* orthorhombic Ca$_{4}$Ag$_{3}$Zn (No. 25): r2SCAN density 4.28 g/cm^3, formation energy with respect to competing phases 6 meV atom⁻¹, cohesive energy (E$_{coh}$) 2.59 eV atom⁻¹, density of states at the Fermi level 0.55 per eV per atom
* orthorhombic Ge2Rh4Tm (Pnma): r2SCAN density 11.26 g/cm^3, formation energy with respect to competing phases -35 meV atom⁻¹, density of states at the Fermi level 0.37 per eV per atom
* rhombohedral KGdTe$_{2}$ (No. 166): r2SCAN+rVV10 density 5.28 g/cm^3, formation energy with respect to competing phases -157 meV atom⁻¹, cohesive energy (E$_{coh}$) 4.19 eV atom⁻¹
* La3BeAlS7 (P63): r2SCAN density 4.17 g/cm^3, formation energy with respect to competing phases 66 meV atom⁻¹, cohesive energy (E$_{coh}$) 5.32 eV atom⁻¹
* cubic NSc3Tl (Pm-3m): r2SCAN+rVV10 density 6.71 g/cm^3, formation energy with respect to competing phases -113 meV atom⁻¹, cohesive energy (E$_{coh}$) 5.21 eV atom⁻¹, density of states at the Fermi level 0.45 per eV per atom
* tetragonal TmNb$_{2}$Al$_{4}$ (No. 139): r2SCAN+rVV10 density 6.04 g/cm^3, formation energy with respect to competing phases 6 meV atom⁻¹, density of states at the Fermi level 0.42 per eV per atom
* CsGaS3 (P21/c): r2SCAN+rVV10 density 3.51 g/cm^3, formation energy with respect to competing phases 13 meV atom⁻¹, cohesive energy (E$_{coh}$) 3.60 eV atom⁻¹
* doubly ordered perovskite NaYNiWO$_{6}$: r2SCAN density 6.64 g/cm^3, formation energy with respect to competing phases 9 meV atom⁻¹, cohesive energy (E$_{coh}$) 6.02 eV atom⁻¹